## elementary step RuO₂* → RuO* + O* on I-covered Ru(0001) with 5.9 preadsorbed I atoms per nm², slab area 1.02 × 10⁻¹⁴ cm² per cell
harmonic transition-state theory on r²SCAN+rVV10//rev-vdW-DF2 results
remark: the same calculation in rev-vdW-DF2 missed its lab check on clean surfaces' barriers; the barrier may be too high, as the path starts above the reactants' lowest state; any barrier to entering the layer is left out
log10 of the reaction probability per collision from the gas (300 °C, if the layer doesn't block it): 0.0

## AlN (wurtzite), Ga content 16.7% and Gd content 16.7% of cation sites, unstressed single-domain crystal, disorder represented by a single Al₃₂Ga₈Gd₈N₄₈ quasirandom cell
DFT (LDA) results
remark: not checked against measurements
piezoelectric constant e33: 1.64 C/m²
piezoelectric constant e31: -0.65 C/m²
piezoelectric constant e15: -0.43 C/m²
piezoelectric constant e31,f of a clamped film: -1.30 C/m²

## reaction 2 Al(C2H5)3(g) + 1/2 [Cu(Me-amd)]2(g) → CuAl2(s) + CH3CHNCH3(g) + 6 C2H4(g) + HCN(g) + 7/2 H2(g), Me-amd: N,N'-dimethylacetamidinate
optB88-vdW//rev-vdW-DF2 results
remark: this method missed its lab check, putting depositions too far uphill
electronic reaction energy: 6.38 eV
reaction free energy with each gas at 1 bar (200 °C): -0.46 eV
reaction free energy with each gas at 1 bar (300 °C): -1.66 eV
reaction free energy with each gas at 1 bar (400 °C): -2.85 eV

## MeCp-precovered Ir(111) (1.9 ligands/nm²) with adsorbed NH₃, slab area 1.61 × 10⁻¹⁴ cm² per cell
r²SCAN+rVV10//rev-vdW-DF2 results
remark: the same calculation in rev-vdW-DF2 missed its lab check on clean surfaces; the clean surface's cell may differ in width
change in adsorption energy from the clean surface (positive if weaker): 0.51 eV

## gaseous Ru(CO)3(CNMe), name: tricarbonyl(methyl isocyanide)ruthenium
ωB97M-V//ωB97X-D3(BJ) results
change in the cation's energy on relaxing from the neutral's geometry: -1.08 eV
change in the anion's energy on relaxing from the neutral's geometry: -0.36 eV

## bare amorphous InGaZnO4, surface Zn atom (bonded to 3 O, and to O of the adsorbate; 1.5 Å below the adsorbate-free surface's top heavy atom) beside reacted H2O2 (split into HO2 (on Zn) and H (on O)), coverage 0.86 per nm²
r²SCAN on r²SCAN+rVV10 geometries results
remark: one small patch, and a learned potential made the glass; other products may be lower
Bader charge of Zn (ground state): 1.32 e
Bader charge of Zn (with the core hole, counting its charge): 1.91 e

## gaseous BCl3(thf), name: trichloro(tetrahydrofuran)boron
ωB97M-V without VV10//ωB97X-D3(BJ) results
remark: not checked against measurements
mean static electronic polarizability: 15.7 Å³

## unsupported (011) nanosheet comprising 8 cationic layers of orthorhombic Pca21-HfO₂, c as the polar axis, 2 O removed from each side per 37 Å² cell, 2 F added for every O removed
r²SCAN on r²SCAN+rVV10 geometries results
remark: not checked against measurements
energy of the crystal that it was cut from relative to the bulk monoclinic (P21/c) phase: 61.7 meV per cation
vacuum level at the polarization's positive face minus that at its negative face: -1.94 eV

## N(CH₃)₂* + N₂H₄* → HN(CH₃)₂* + NH₂NH* on TiN(100) (N/Ti termination)
harmonic transition-state theory on r²SCAN+rVV10//rev-vdW-DF2 results
remark: the same calculation in rev-vdW-DF2 missed its lab check on barriers; a lower minimum than the products' lies just after the saddle
log10 of the backward rate constant in s⁻¹ (300 °C, per site at unit coverages): 10.9

## amorphous In-Ga-Zn-O (In:Ga:Zn = 1:2:1), O atom (bonded to 1 Ga and 2 Zn; 3.89 Å from the defect) at interstitial H (charge -1; as a hydroxyl; nearest metals Ga at 2.3 Å, Zn at 2.3 Å, In at 2.6 Å, Ga at 2.8 Å and Ga at 3.0 Å)
HSE06 on r²SCAN geometries results
remark: such values missed their lab check; a learned potential made the glass; it may ionize in a larger cell; metals trap two of the electrons, and in HSE06 such forms are almost never as stable as charge +1
quadrupole coupling C_Q of ¹⁷O: 5.49 MHz

## gaseous 4-ClC6H4NH2, name: 4-chloroaniline
ωB97X-D3(BJ) results
zero-point energy: 2.962 eV

## ZrO₂:Ge (9.38 cat%) in the monoclinic P21/c phase, zero external stress, random alloy modelled by one Zr₂₉Ge₃O₆₄ SQS
r²SCAN+rVV10 results
mean Bader charge of Ge: 2.52 e
mean Bader charge of Zr: 2.68 e
mean Bader charge of O: -1.33 e

## gas-phase dissociative ionization e⁻ + GaMe(dmae) → GaMe + dmae⁺ (rearranged) + 2 e⁻, dmae: 2-dimethylaminoethoxo
B2GP-PLYP-D3(BJ)//ωB97X-D3(BJ) results
remark: not checked against measurements
thermochemical threshold energy at 0 K: 7.76 eV

## monoclinic (P21/c) ZrO2 with Ga on 3.12% of the cation sites, Sc on 3.12% of the cation sites and compensating vacancies on 1.56% of the O sites, stress-free, one quasi-random Zr30GaScO63 cell
DFT (LDA) results
remark: not checked against measurements
shortest edge of the pseudocubic cell: 5.089 Å
middle edge of the pseudocubic cell: 5.164 Å
longest edge of the pseudocubic cell: 5.233 Å

## hydrogen–rubidium neutral-atom pair in isolation, lowest-energy electronic solution found
scalar-relativistic r²SCAN results
energy of the next electron configuration found above the lowest (0.35 Å apart): 0.92 eV
energy of the next electron configuration found above the lowest (0.4 Å apart): 0.85 eV
energy of the next electron configuration found above the lowest (0.45 Å apart): 0.74 eV
energy of the next electron configuration found above the lowest (0.5 Å apart): 0.61 eV
energy of the next electron configuration found above the lowest (0.6 Å apart): 0.32 eV
energy of the next electron configuration found above the lowest (0.7 Å apart): 0.02 eV

## β-Si₃N₄(0001) surface with 6.0 NH₂/nm² and 6.0 NH/nm², reaction N-Hf(NH2)2(NMe2)* + NH3 → N-Hf(NH2)3* + HNMe2 (co-reactant's ligand exchange; following N-H* + Hf(NMe2)4 → N-Hf(NMe2)3* + HNMe2 and then N-Hf(NMe2)3* + NH3 → N-Hf(NH2)(NMe2)2* + HNMe2 and then N-Hf(NH2)(NMe2)2* + NH3 → N-Hf(NH2)2(NMe2)* + HNMe2; the grafted Hf is bonded to one N, one NH and one NH2 of the surface), slab model with a 1.50 nm² lateral cell
RPBE//r²SCAN+rVV10 results
remark: r2SCAN+rVV10 missed its lab check on barriers
activation barrier (from the adsorbed state): 0.74 eV
transition-state energy (relative to the separated reactants): 0.30 eV
reverse barrier (from the adsorbed products): 0.40 eV
overall barrier (largest rise from any state to a later one, desorption included): 0.74 eV

## amorphous In-Ga-Zn-O (In:Ga:Zn = 3:1:2), Zn atom (bonded to 4 O; 3.20 Å from the defect) at interstitial H (charge -1; as H on metal; nearest metals Zn at 1.7 Å, In at 1.9 Å, In at 2.8 Å, Zn at 3.0 Å and Zn at 3.2 Å)
DFT-r2SCAN results
remark: such values missed their lab check; a learned potential made the glass; usually not the lowest form at this charge; includes a lasting rearrangement of the glass; the sign means little, as η is near 1
quadrupole coupling C_Q of ⁶⁷Zn: 14.9 MHz
field-gradient asymmetry η: 0.93

## cubic zinc telluride, Ag on the Zn site
r²SCAN+rVV10 with HSE06 band edges results
remark: this method missed its lab check
highest stable charge: 0.00 e
lowest stable charge: -1 e

## one Pd atom on free-standing pristine monolayer 1H-WSe2, at 6% biaxial tension, at the transition state for passing through
r²SCAN+rVV10 results
deformation energy of the sheet: 4.07 eV

## isolated slab with 8 metal-atom layers built from bulk P21/c ZrO₂ in the (1̄01) orientation, biaxially strained by +1.5%, no adsorbates
r²SCAN+rVV10 results
remark: not checked against measurements; the k-mesh can miss a band edge
ionisation energy (mean of both faces): 6.62 eV
electron affinity (mean of both faces): 2.24 eV
calculated band gap (counting any surface states): 4.38 eV

## stepped Mo(321) with one top-plane Mo atom replaced by Ga
rev-vdW-DF2 results
remark: this method missed its lab check on pure metals
substitution energy (Ga taken from gaseous GaH3 minus 3/2 H2, Mo returned to solid Mo): -3.09 eV
segregation energy (from the like site 4.0 Å deep, negative if this site is favored): -1.57 eV

## a shorted capacitor of tetragonal (P4mm) BaTiO3 (001) between RuO2-ended SrRuO3(001) electrodes, 17 cation planes thick, ending in BaO, cubic perovskite SrRuO3 strained to fit the film, abrupt single-domain model, with La in place of all the outermost cations at its top interface, polarized away from the top interface, planes counted from the interface that the polarization points away from
r²SCAN+rVV10 results
remark: not checked against measurements
mean cation Bader charge in cation plane 1: 2.16 e
mean cation Bader charge in cation plane 2: 2.30 e
mean cation Bader charge in cation plane 3: 1.56 e
mean cation Bader charge in cation plane 4: 2.29 e
mean cation Bader charge in cation plane 5: 1.56 e
mean cation Bader charge in cation plane 6: 2.29 e

## amorphous In-Ga-Zn oxide (In:Ga:Zn = 1:3:6), O vacancy (charge +1; the missing O was bonded to 4 Zn; nearest metals Zn at 1.9 Å, Zn at 2.0 Å, Zn at 2.3 Å, Zn at 2.5 Å and Zn at 2.6 Å)
HSE06 on r²SCAN geometries results
remark: not checked against measurements; a learned potential made the glass; it may ionize in a larger cell; this form is never the stable one in HSE06
standard deviation of the whole ESR pattern from In, Ga and H hyperfine splittings: 22.1 mT
standard deviation of the whole ESR pattern from In, Ga and H hyperfine splittings (without the nucleus that adds most): 15.4 mT
participation ratio of the spin (as a share of a cell of about 150 atoms): 0.086

## gaseous Mo(CO)4(SMe2)⁻, doublet, anion of: tetracarbonyl(dimethyl sulfide)molybdenum
ωB97X-D3(BJ) results
shortest Mo-C distance (center to ligand): 1.919 Å
longest Mo-C distance (center to ligand): 2.022 Å
Mo-S distance: 2.509 Å
smallest C-Mo-C angle: 90 degrees
largest C-Mo-C angle: 166 degrees
smallest C-Mo-S angle: 89 degrees

## first transition state in the aqueous oxidation of the Ge-Si bond of Ge(SiH3)(OH)2-SiH3 (a cluster model of SiGe) by H2O2, 2 further explicit waters, etchant at 1 mol/L, multistep oxidation; at this point: Si-O forms and 2 H transfers
ωB97M-V/SMD//B3LYP-D4 results
Ge-Si Wiberg bond order (bond to the leaving group): 0.87
intrinsic atomic orbital charge on the central Ge: 0.79 e
intrinsic atomic orbital charge on the leaving Si: 0.56 e

## rutile cell of 8 TiO₂ formula units in which cerium replaces 3 of the titanium atoms, one quasi-random cell, stress-free, space group C2, the ideal rutile cell's axes a ≤ b, single domain at 0 K and fixed strain
r²SCAN+rVV10 with PBEsol's Born charges and ε∞ results
remark: this method missed its lab check; the cell is polar, so this may be a frozen ferroelectric's response; undoped rutile TiO2 comes out much too soft
lowest principal static permittivity: 30.0
middle principal static permittivity: 50.8
highest principal static permittivity: 55.9

## wurtzite ZnO containing 33.3 at.% beryllium relative to total cations, zero external stress, random alloy modelled by one Zn₃₂Be₁₆O₄₈ SQS
DFT (LDA) results
remark: the same calculation in HSE06 missed its lab check
calculated band gap (counting any defect levels): 1.96 eV

## SrAu₃Al₂ (space group No. 62), r2SCAN-relaxed structure, b < c < a
r²SCAN + SOC results
mean Fermi velocity: 4.30 ×10⁵ m/s

## MoF₅ + NCO dissociation channel of the isolated MoF₅(NCO) molecule
ωB97M-V//ωB97X-D3(BJ) results
remark: not checked against measurements
bond dissociation energy at 0 K: 2.18 eV

## FeSi-type ruthenium monosilicide (space group No. 198), interstitial C atom, at the chemical-potential limit giving the lowest formation energy, Δμ(C) = 0 eV (elemental reference)
r²SCAN with HSE06 band edges results
remark: an unsure finite-size correction; a lower state may be missing; the defect may not keep this charge in a larger cell; not checked against measurements
formation energy with Fermi level at valence band top (charge +4): 3.86 eV
formation energy with Fermi level at valence band top (charge +3): 3.66 eV

## AlH(Me-amd) adsorbed on Al/Co-terminated CoAl(110), Me-amd: N,N'-dimethylacetamidinate
optB88-vdW//rev-vdW-DF2 results
remark: the same calculation in rev-vdW-DF2 missed its lab check
formation energy (against Al(s), CH4(g), NH3(g) and H2(g)): 0.84 eV

## reaction Sc(cyclo[CCHCHCHCH])(Cp)* → Sc(Cp)* + cyclo[CCHCHCHCH]* on Al/Sc-terminated Al3Sc(111)
harmonic transition-state theory on rev-vdW-DF2 results
remark: this method missed its lab check on barriers; DFT didn't follow the whole path
log10 of the forward rate constant in s⁻¹ (200 °C): 1.9
log10 of the forward rate constant in s⁻¹ (300 °C): 3.8
log10 of the forward rate constant in s⁻¹ (400 °C): 5.1
log10 of the backward rate constant in s⁻¹ (300 °C, per site at unit coverages): 7.6